transition-state theory on ωB97M-V//r²SCAN+rVV10 gives the reaction O-H* + HfCl4 → O-HfCl3* + HCl on hydroxylated monoclinic ZrO₂ (-111) surface with a bridging OH density of 4.5 nm⁻² (1.33 nm² periodic slab, gas held at 10 Pa) (remark: r2SCAN+rVV10 missed its lab check on sticking probabilities; a higher saddle may lie on the way; an unconfirmed saddle; includes a rearrangement of the surface; the saddle covers only part of the step; the saddle may be that of another motion; with estimated vibrations) an Arrhenius activation energy of the surface reaction starting from the adsorbed state at 250 °C of 1.30 eV and a log10 of the forward rate constant from the adsorbed state (s⁻¹) at 250 °C of 0.7.
harmonic transition-state theory on rev-vdW-DF2 gives *Mo(NH)(PF₃)₃ → *Mo(PF₃)₃ + *NH on β-Mo₂N(001) (Mo/N-terminated) (remark: this method missed its lab check on barriers) a log10(kf/s⁻¹) at 200 °C of 7.8, a log10(kf/s⁻¹) at 300 °C of 8.8, a log10(kf/s⁻¹) at 400 °C of 9.5 and a base-10 logarithm of the per-site reverse rate constant in s⁻¹ at 300 °C and unit coverages of 8.2.
RPBE predicts that the fcc Cu(111)/Si (12 atoms/nm²)/fcc Cu(111) interface (from the lower lead upward, close-packed rows aligned, the leads mutually twinned) (remark: the same calculation in r2SCAN missed its lab check; an idealized interface; the parted faces rebuild; a lower structure may exist) has a W_sep,min of 1.69 J m⁻².
HSE06-D3(BJ)//r²SCAN+rVV10 gives the etch step (*Si)2Si(OH)2 + H2O(g) + H2O(g) → (*Si)Si(OH)3 + *SiH + H2O(g) (H2O breaking the Si-Si back bond, with a second H2O as the proton's relay; once the site has reacted with 1 H2O) on Si(111) capped by a monolayer of H, one on each topmost Si (A = 1.15 nm² per surface cell) (remark: not checked against measurements; other bonds change too) a reaction energy from the separated reactants to the separated products of -0.59 eV, an energy of reaction from the isolated reactants to the adsorbed products, without desorption of -0.87 eV and a product desorption energy of 0.28 eV.
RPBE//rev-vdW-DF2 gives Rh(CO)₄* dissociation into Rh(CO)₃* and CO* on Rh(111) (remark: this method puts whole depositions too far uphill; a ligand is bound by another atom than usual) a reaction energy at infinite separation of the adsorbed species of -0.40 eV.
ωB97M-V with measured sublimation enthalpies and rev-vdW-DF2's formation energy of the solid gives the reaction 1/2 Co2(CO)8(g) + 2 SiH3CH3(g) → CoSi2(s) + 4 CO(g) + 2 H2(g) + 2 CH4(g) (remark: this method missed its lab check) a ΔH_298K for the reaction of -1.73 eV.
r²SCAN on r²SCAN+rVV10 geometries gives a C atom (bonded to 2 H, O and C) of intact adsorbed SiMe3(OEt) on a-HfO₂ with OH coverage of 6.7 nm⁻² (surface coverage 0.84 nm⁻²) (remark: one small patch, and a learned potential made the glass) a Bader atomic charge q(C) in the electronic ground state of 0.45 e, a Bader charge of C with the core hole (hole charge included) of -0.61 e and a gain in QTAIM electron population of the adsorbate due to the core hole (exaggerates the charge transfer) of 0.11.
PW6B95-D3(BJ)//ωB97X-D3(BJ) predicts that the entrance-channel complex of the gas-phase NbCl₅ + SiCl₃ → NbCl₄ + SiCl₄ abstraction (spin multiplicity 2) (remark: not checked against measurements) has a relative enthalpy ΔH at 298 K (isolated reactants taken as zero) of -22.0 kJ/mol.
HSE06-D3(BJ)//r²SCAN+rVV10 gives the reaction Ru(tmm)(CO)3 → Ru(tmm)(CO)2* + CO (Ru(tmm)(CO)3 = tricarbonyl(trimethylenemethane)ruthenium) at a full inhibitor layer of acetic acid (bound by AcOH + OH* → C2H3O2* + H2O; 3.4 per nm²), less one molecule per cell, on amorphous WO3 with 4.1 OH per nm² (a model of tungsten's native oxide) (1.46 nm² cell) (remark: not checked against measurements; one patch of a glass that a learned potential made; the separated products may be too high) a reaction energy from the separated reactants to the separated products of 0.83 eV.
r²SCAN+rVV10 gives the P21/c monoclinic phase of ZrO₂ with Ca dopants at 3.12% of cation sites and charge-neutralizing O vacancies at 1.56% of sites (on a (001) polar-phase template at -2% epitaxial strain, in its own energetically favored orientation, one Zr₃₁CaO₆₃ quasirandom configuration) a mass density of 5.890 g/cc and an effective polar phonon frequency ω_eff of 365 cm^-1.
DFT (LDA) gives vacancy-compensated Ba-doped Pca2₁ ZrO₂, Ba on 3.12% of cation sites and vacancies on 1.56% of O sites ((001) film under +1% biaxial strain, one quasirandom Zr₃₁BaO₆₃ supercell, lowest of the unconstrained polarization-reversal paths found, 32 f.u. reversed) (remark: not checked against measurements) a ferroelectric switching energy barrier of 36.1 meV per formula unit.
B2GP-PLYP-D3(BJ)//ωB97X-D3(BJ) predicts that electron-impact cracking of SrI₂ gas to SrI⁺ + I + 2e⁻ (remark: not checked against measurements) has a thermochemical onset at 0 K of 9.18 eV.